{"formula": "trigonal NiTeSe", "sg": "P3m1", "xc": "r2SCAN+rVV10", "Ni 3d PDOS per atom integrated over occupied states": 8.7, "centre of gravity of the occupied Ni 3d states with respect to the Fermi energy [eV]": -2.67, "Te 5s PDOS per atom integrated over occupied states": 1.9, "centre of gravity of the occupied Te 5s states with respect to the Fermi energy [eV]": -11.87, "Te 5p PDOS per atom integrated over occupied states": 4.0, "centre of gravity of the occupied Te 5p states with respect to the Fermi energy [eV]": -3.81}
{"formula": "monoclinic Ba2Pd6InSn", "sg": "C2/m", "xc": "DFT-r2SCAN", "In 5p PDOS per atom integrated over occupied states": 2.2, "centre of gravity of the occupied In 5p states with respect to the Fermi energy [eV]": -2.49, "Sn 5s PDOS per atom integrated over occupied states": 1.4, "centre of gravity of the occupied Sn 5s states with respect to the Fermi energy [eV]": -8.00, "Sn 5p PDOS per atom integrated over occupied states": 2.9, "centre of gravity of the occupied Sn 5p states with respect to the Fermi energy [eV]": -2.95}
{"formula": "LaRh4O8", "sg": "R-3m", "xc": "DFT-r2SCAN", "O 2p PDOS per atom integrated over occupied states": 4.8, "centre of gravity of the occupied O 2p states with respect to the Fermi energy [eV]": -4.52}
{"formula": "La3YNi2", "sg": "C2/m", "xc": "DFT-r2SCAN", "Ni 3d PDOS per atom integrated over occupied states": 8.8, "centre of gravity of the occupied Ni 3d states with respect to the Fermi energy [eV]": -2.05}
{"formula": "LiTi3S6", "sg": "P-3m1", "xc": "r2SCAN+rVV10", "Ti 3d PDOS per atom integrated over occupied states": 2.7, "centre of gravity of the occupied Ti 3d states with respect to the Fermi energy [eV]": -3.63, "S 3p PDOS per atom integrated over occupied states": 4.6, "centre of gravity of the occupied S 3p states with respect to the Fermi energy [eV]": -3.69}
{"formula": "YMgRhSi2", "sg": "C2/m", "xc": "DFT-r2SCAN", "Y 4d PDOS per atom integrated over occupied states": 2.3, "centre of gravity of the occupied Y 4d states with respect to the Fermi energy [eV]": -2.72, "Rh 4d PDOS per atom integrated over occupied states": 8.4, "centre of gravity of the occupied Rh 4d states with respect to the Fermi energy [eV]": -3.16, "Si 3p PDOS per atom integrated over occupied states": 3.2, "centre of gravity of the occupied Si 3p states with respect to the Fermi energy [eV]": -3.30}
{"formula": "Ba2NiRuO6", "sg": "P63/mmc", "xc": "r2SCAN+U", "O 2p PDOS per atom integrated over occupied states": 5.1, "centre of gravity of the occupied O 2p states with respect to the Fermi energy [eV]": -2.66}
{"formula": "monoclinic MnPd4Sb", "sg": "C2/m", "xc": "DFT-r2SCAN", "Sb 5p PDOS per atom integrated over occupied states": 3.3, "centre of gravity of the occupied Sb 5p states with respect to the Fermi energy [eV]": -4.69}
{"formula": "monoclinic NH4Gd(C2O4)2·H2O", "sg": "P2/c", "xc": "r2SCAN+rVV10", "Gd 4f PDOS per atom integrated over occupied states": 7.0, "occupied Gd 4f band center relative to the valence band maximum [eV]": -2.23, "C 2p PDOS per atom integrated over occupied states": 1.9, "occupied C 2p band center relative to the valence band maximum [eV]": -6.26, "O 2p PDOS per atom integrated over occupied states": 4.7, "occupied O 2p band center relative to the valence band maximum [eV]": -3.24}
{"formula": "monoclinic Na2In2SiS6", "sg": "Cc", "xc": "DFT-r2SCAN", "In 5s PDOS per atom integrated over occupied states": 0.9, "occupied In 5s band center relative to the valence band maximum [eV]": -5.61, "In 5p PDOS per atom integrated over occupied states": 1.5, "Si 3p PDOS per atom integrated over occupied states": 2.2, "S 3p PDOS per atom integrated over occupied states": 4.8, "occupied S 3p band center relative to the valence band maximum [eV]": -1.61}
{"formula": "orthorhombic BaMnO2Cl", "sg": "Cmcm", "xc": "r2SCAN+U", "Cl 3p PDOS per atom integrated over occupied states": 5.8, "occupied Cl 3p band center relative to the valence band maximum [eV]": -1.89}
{"formula": "tetragonal Mg2Ru2SnGe", "sg": "P4mm", "xc": "DFT-r2SCAN", "Ge 4s PDOS per atom integrated over occupied states": 1.5, "centre of gravity of the occupied Ge 4s states with respect to the Fermi energy [eV]": -8.66, "Ge 4p PDOS per atom integrated over occupied states": 3.1, "centre of gravity of the occupied Ge 4p states with respect to the Fermi energy [eV]": -3.02}